Calculations on an O atom (in O2; bonded to O, and to Si of the surface) of reacted O2 (split into O (on N) and O (on Si)) on amorphous Si₃N₄ slab with 4.3 F/nm² and 4.3 NH/nm² on its surface (areal coverage of 0.86 per square nanometer) with PBEsol ΔSCF on r²SCAN+rVV10 geometries (remark: its lab check passed, but had no case like this; one small patch, and a learned potential made the glass; the surface is metastable, as it has a lower form; other products may be lower; less sure, as electrons probably drifted into a level that the hole pulls down) yield an O 1s BE (vs. E_vac of the adsorbate-free surface, one-point calibration to experiment) of 536.28 eV. Calculations on an O atom (bonded to C and Al, and to Si of the surface) of intact adsorbed AlMe2(OiPr) on siloxane-bridged bare (0001) termination of α-quartz SiO₂ (areal coverage of 0.70 per square nanometer) with HSE06 ΔSCF on r²SCAN+rVV10 geometries (remark: its lab check passed, but had no case like this) yield an O 1s BE (vs. E_vac of the adsorbate-free surface, one-point calibration to experiment) of 537.94 eV and a binding energy offset of the oxygen 1s photoemission peak from the substrate's own peak of -0.36 eV. With PBEsol ΔSCF on r²SCAN+rVV10 geometries, we obtain for an O atom (bonded to C and Hf) of intact adsorbed Hf(OtBu)4 on bare Mo(110) slab (areal coverage of 0.65 per square nanometer) (remark: its lab check passed, but had no case like this) an EB(O 1s) (EF = 0, calibrated to one experimental line) of 531.19 eV. With PBEsol ΔSCF on r²SCAN+rVV10 geometries, we obtain for a surface O atom (bonded to 5 La; 3.3 Å below the adsorbate-free surface's top heavy atom) beside reacted HCOOH (split into CHO2 (on La) and H (on O)) on hydroxylated hexagonal La₂O₃(0001) (10.0 OH/nm²) (areal coverage of 0.83 per square nanometer) (remark: its lab check passed, but had no case like this; one of several forms of this termination; the surface is metastable, as it has a lower form; other products may be lower; a little less sure, as it converged slowly) an O 1s BE (vs. E_vac of the adsorbate-free surface, one-point calibration to experiment) of 532.05 eV.